Simulation summary

GGA-PBEsol predicts that NiRhRu4 in P3m1, no. 156 has a lowest optical phonon at the zone centre (negative if imaginary) of 79.06 cm⁻¹.

revTPSS predicts that SbIn3S6 in P21/m, no. 11 (remark: doubtful: it includes the strain energy of another functional's geometry) has a formation energy of -0.49 eV/atom.

MACE-MPA-0 (machine-learned potential) gives an Ir(Co) center in CuCo4Nb in F-43m, no. 216 (1 in 16) a substitution energy of -0.18 eV.

AM05 predicts that the Ca5Sr4Ba4 (100) surface in I4/m, no. 87 (7.4 Å film) has a density of states within about 0.2 eV of the Fermi level of 1.348 states/eV per atom.

PET-OMat-S (machine-learned potential) gives a P(S) center in Nb5S4 in I4/m, no. 87 (1 in 12) a substitution energy of 0.18 eV.

r2SCAN+D3(BJ)-ATM gives a neutral Pd(Zn) center in GaZnPdRh in P4mm, no. 99 (32-atom cell, from the pure elements) a formation energy of 0.71 eV.

HSE gives the AlCa2GeAs (010) surface in P21/m, no. 11 (8.5 Å film) an ionization energy of 3.86 eV.

r²SCAN gives the Fe2NiSe4 (001) surface in C2/m, no. 12 (15.6 Å film) (remark: doubtful: it includes the strain energy of another functional's geometry) a surface energy of 0.79 J/m2.

GGA-PBEsol gives TaCu2LiSe3S in Cm, no. 8 a mean electronic relative permittivity of 5.560 and a long-wavelength refractive index (mean over directions) of 2.358.

r2SCAN+D3(BJ) gives a neutral O(i) center in Pd3YMg2 in P4/mmm, no. 123 (24-atom cell) a density of states within about 0.4 eV of the Fermi level of 0.357 states/eV per atom.

r²SCAN predicts that the Sc5CO5 (100) surface in C2/m, no. 12 (4.7 Å film) has a density of states within about 0.2 eV of the Fermi level of 0.219 states/eV per atom.

GGA-PBEsol gives a Cr(Cu) center in B2 CuPd (1 in 16) a spin polarisation near the Fermi level of 15.00 %, a net spin moment of the cell of 2.672 μB and a largest spin moment on one atom of 2.567 μB.

r²SCAN gives the HgCdBeTe3 (010) surface in Cm, no. 8 (8.7 Å film) an ionization energy of 5.41 eV.

r²SCAN gives Al4PbV7C4 in Cm, no. 8 (far pair) a density of states within about 0.4 eV of the Fermi level of 0.572 states/eV per atom.

r²SCAN predicts that a neutral Cr vacancy in Cr4AlTe8 in F-43m (26-atom cell) has a mean outward shift of the defect site's first shell of neighbours of 0.004 Å and a largest shift of a host atom of 0.155 Å.

HSE predicts that La5Si2O12 in C2/m, no. 12 has a calculated band gap of 0.00 eV.

LDA predicts that the (11-20) surface of Ti2Ge in P63/mmc (13.4 Å film) (remark: doubtful: it includes the strain energy of another functional's geometry) has a surface energy of 2.02 J/m2.

HSE predicts that HfPt6Cu in P4/mmm has a density of states within about 0.4 eV of the Fermi level of 0.615 states/eV per atom.

GGA-PBEsol predicts that a (100) thin film of Ag5MgSr (about 7 Å thick, with Li for the outermost Ag) has a work function of 2.88 eV.

DD-r2SCANH gives a N(O) center (site 2 of 4) in Zr2PbBaO6 in Cm, no. 8 (1 in 24) a calculated gap between filled and empty levels of 2.651 eV, a net spin moment of the cell of 1 μB and a largest spin moment on one atom of 0.743 μB.

mBEEF gives ZnNiY2 in P4/mmm, no. 123 (remark: doubtful: it includes the strain energy of another functional's geometry) a formation energy of -0.40 eV/atom.

TPSSh predicts that a Hf(Ti) center (8-fold site) in Ti3Cs4S14 in C2/c, no. 15 (1 in 6) has a calculated widest gap near the Fermi level of 2.100 eV and a calculated gap between filled and empty levels of 2.100 eV.

HSE predicts that a S(As) center (next to 4 In) in GaIn7P4As4 in Pmm2, no. 25 (1 in 8) (remark: doubtful: it includes the strain energy of another functional's geometry) has a substitution energy of 0.47 eV.

HSE predicts that InPdTi2 in P4/mmm, no. 123 has a density of states within about 0.4 eV of the Fermi level of 0.869 states/eV per atom.

GGA-PBEsol predicts that the (100) surface of Hf2Mo3Si4 in P21/c (12.5 Å film) has a calculated band gap of 0.00 eV.

BEEF-vdW predicts that a neutral Zn-on-Fe antisite (site 2 of 3) in Fe3ZnAl4 in P4/mmm (32-atom cell) has a density of states within about 0.4 eV of the Fermi level of 0.664 states/eV per atom, a spin polarisation near the Fermi level of -6.92 %, a net spin moment of the cell of 4.593 μB and a largest spin moment on one atom of 1.770 μB.

r²SCAN predicts that Al5Pt2Co2Ru in Amm2, no. 38 has a volume of 12.9 Å³/atom.

MS0 gives Hf2TaS4TeSe in Cm, no. 8 (remark: doubtful: it includes the strain energy of another functional's geometry) an energy of mixing from TaHf2S4Se2 and TaHf2S4Te2 in the Cm structure of -1.955 meV/atom.

SevenNet-l3i5 (machine-learned potential) gives SrOs2O6 in P-31m an elastic constant C44 of 26.20 GPa, a Poisson's ratio (Hill average) of 0.341, a longitudinal speed of sound in a polycrystal of 4.085 km/s, a transverse speed of sound in a polycrystal of 2.004 km/s and an elastic Debye temperature of 275.5 K.

r²SCAN gives SnPd8Pt2 in P-1, no. 2 a lattice constant a of 3.961 Å, a lattice constant b of 6.178 Å and a lattice constant c of 7.386 Å.

v2-sregTM gives an As(C) center in AgNCO in P21/m, no. 11 (1 in 8) a net spin moment of the cell of 1 μB and a largest spin moment on one atom of 0.274 μB.

LDA gives a neutral Vac(Nb) center (site 3 of 3) in V2Nb3CN4 in P3m1, no. 156 (40-atom cell, from the pure elements) (remark: doubtful: it includes the strain energy of another functional's geometry) a formation energy of 4.48 eV.